| Crystal | Symmetry | Case | Functional | Remark | Result |
|---|---|---|---|---|---|
| W3S4Se2 | Cm | two-dimensional crystal, 2-layer stack | HSE | - | calculated band gap 1.65 eV |
| Nb4WCN4 | P3m1 | F_C defect, 1 in every 4 substituted | PET-MAD-S 1.6 (machine-learned potential) | - | substitution energy -1.12 eV |
| zinc-blende AlP | F-43m | (110) surface, 5.8 Å film | r²SCAN | - | electron affinity 5.07 eV |
| AuCu3-type YIn3 | Pm-3m | - | DFT-LDA | doubtful | mean Fermi velocity 6.688 10⁵ m/s |
| W5Mo2 | Fmmm | - | GGA-PBEsol | - | density of states within about 0.2 eV of the Fermi level 0.494 states/eV per atom |
| TiN | P-6m2 | (11-20) facet, 10.1-Å-thick slab | GGA-PBEsol | - | magnetic moment 0.00 μB/atom |
| MnP-type WP | - | (100) facet, 14.2-Å-thick slab | GGA-PBEsol | - | density of states within about 0.2 eV of the Fermi level 0.480 states/eV per atom |
| K2Sb2HfS6 | P-3 | S_i^{×} defect, relative to the pure elements, supercell of 33 atoms | PET-OMAD-S (machine-learned potential) | - | formation energy 0.77 eV |
| NiGaS2Br2 | Pmm2 | - | rVV10 | - | calculated band gap 0.00 eV |
| ordered Mg0.5Zn0.5Se | P3m1 | (11-20) facet, 6.2-Å-thick slab | GGA-PBEsol | - | calculated band gap 2.37 eV |
| YScN2 | C2/m | - | MACE-MPA-0 (machine-learned potential) | - | lowest optical phonon at the zone centre (negative if imaginary) 157.4 cm⁻¹ |
| Hf2ZrS2Se4 | - | Nb_Hf defect (next to 1 S and 5 Se) in a sheet, 1 in every 6 substituted | r²SCAN | doubtful | net spin moment of the cell 1 μB; largest spin moment on one atom 0.468 μB |